Computed values

Task: estimate the PET-MAD-S 1.6 (machine-learned potential) result for TaMo [Cmmm] (+1.2% shear strain between [100] and [010]).
Answer: lowest zone-centre optic mode frequency (negative when imaginary) 143.3 cm⁻¹